First-principles data

crystal, symmetry, case, method, remark, average electron effective mass [m₀]
SnWO5, "Pm, no. 6", +5.4% shear strain between [100] and [010], PBE, "doubtful: the cells may differ in a second way, such as a distortion that only some of them made, so their differences needn't come from the stated change", 0.57
ordered K0.5Na0.5NbO3, "R3m, no. 160", +2.4% shear strain between [0001] and [1-100], PBEsol, -, 0.67
ordered ZnSnP1.5As0.5, "C2, no. 5", +1% biaxial strain in the (010) plane, GLLB-SC, -, 0.07
Cd3SeTe2, "Imm2, no. 44", -0.75% biaxial strain in the (010) plane, r2SCAN+rVV10, -, 0.09
ordered In0.75Al0.25N, "Pm, no. 6", -2% uniaxial strain along [100], LDA, -, 0.08
SnC (tin carbide), "F-43m, no. 216", on the lattice of TiC, PBEsol, -, 0.32
rutile GeO2, P42/mnm, at 6 GPa, PBEsol, -, 0.25
LaLuAl2O6, "I-42m, no. 121", -2% biaxial strain in the (001) plane, PBEsol, -, 0.70
ordered In0.5Ga0.5S0.125Se0.875, "P3m1, no. 156", at 4 GPa, LDA, doubtful, 0.08
PbHg2SeTe2, Imm2, -, PBEsol, -, 0.19
Ti3GeO8, P3m1, -, GFN1-xTB (tight binding), doubtful, 2.20
ordered Ge1.5Si1.5N4, "C2, no. 5", +1.2% biaxial strain in the (010) plane, PBE, -, 0.33